DFT results

1. Na2MgH4 (space group I4/mmm): PBEsol (remark: doubtful) conduction-band effective mass 0.57 m_0